We ran r2SCAN meta-GGA on a (110)-oriented surface of double perovskite Ba2ZnMoO6 (top layer 2 O, then Ba2ZnMoO2, from the bulk band edges) and found that its conduction band minimum below the vacuum level is 3.62 eV.
We ran HSE06 hybrid DFT on the (110) surface of Ag2Al2TeS3 [C2] (ending in Ag over S, from the bulk band edges) and found that its conduction band minimum below the vacuum level is 3.49 eV.
When the (001) surface of ZnSiAsP [I212121] (ending in half a plane of As over ZnSi, from the bulk band edges) is calculated with HSE06 hybrid DFT, the conduction band minimum below the vacuum level is 4.04 eV.
When a (110)-oriented surface of MgHgCd2S4 [I-42m, No. 121] (top layer Cd2S2, then MgHgS2, from the bulk band edges) is calculated with HSE06 hybrid DFT, the conduction band minimum below the vacuum level is 4.50 eV.
We ran r2SCAN meta-GGA on a (100)-oriented surface of β-calcium tetraborate (top layer half a layer of CaO, then B, from the bulk band edges) and found that its conduction band minimum below the vacuum level is -1.51 eV.
We ran HSE06 hybrid DFT on a (100)-oriented surface of BaCuV2O7 [Pnma, No. 62] (top layer O, then O and V, from the bulk band edges) and found that its conduction band minimum below the vacuum level is 5.83 eV.
We ran HSE06 hybrid DFT on a (100)-oriented surface of cubic double perovskite strontium aluminum tantalate (top layer Sr2O2, then AlTaO4, from the bulk band edges) and found that its conduction band minimum below the vacuum level is -0.40 eV.
We ran HSE06 hybrid DFT on a (001)-oriented surface of TmBi2O4Cl [P4/mmm, No. 123] (top layer half a layer of Cl, then Bi, from the bulk band edges) (remark: 4f levels left out) and found that its conduction band minimum below the vacuum level is 4.84 eV.
When the (110) surface of Ba8In8O19 [Cm] (ending in Ba over O and InO, from the bulk band edges) is calculated with HSE06 hybrid DFT, the conduction band minimum below the vacuum level is 1.41 eV.
When a (10-1)-oriented surface of C13H13AgN4O3S [P-1, No. 2] (top layer 2 H, then C2H and C3H, from the bulk band edges) is calculated with HSE06 hybrid DFT, the conduction band minimum below the vacuum level is 2.86 eV.
We ran HSE06 hybrid DFT on a (100)-oriented surface of clinosafflorite (cobalt diarsenide) (top layer As, then Co, from the bulk band edges) and found that its conduction band minimum below the vacuum level is 5.08 eV.
We ran r²SCAN+rVV10 on the (001) surface of AgVP2Se6 [P1] (ending in Se over 2 Se, from the bulk band edges) and found that its conduction band minimum below the vacuum level is 5.03 eV.